Computed values

Calculations on SrNi3 [R-3m] with r2SCAN yield a ΔH$_{f}$ of 0.05 eV atom⁻¹.

Calculations on Mn5Al [P2/m] with r2SCAN yield a bulk modulus of 77 GPa.